Simulation summary

When BeMg₃O₄ (space group P6₃mc, no. 186) is calculated with BLYP (remark: doubtful: it includes the strain energy of another functional's geometry), the energy of mixing from BeO and MgO in the P63mc structure is 60.27 meV/atom.